Computed values

r2SCAN gives a Zn atom (bonded to 4 O; 3.68 Å from the defect) at an O vacancy holding one H (charge -1; as H on metal; the missing O was bonded to 1 Ga and 3 Zn; nearest metals Ga at 1.6 Å, Zn at 1.7 Å, Zn at 2.1 Å, Zn at 2.2 Å and Zn at 3.0 Å) in amorphous Ga-Zn oxide (Ga:Zn = 1:5) (remark: not checked against measurements; a learned potential made the glass; it may ionize in a larger cell; metals trap two of the electrons, and in HSE06 such forms are almost never as stable as charge +1; without the cell's charged background, about 0.2 eV higher per unit of positive charge; with the core hole its sign may differ) a Zn 1s binding energy shift without final-state effects, relative to the Zn average in the defect-free film of -0.18 eV and a Zn 1s binding energy shift in the initial-state approximation, relative to the same atom without the defect of -0.07 eV.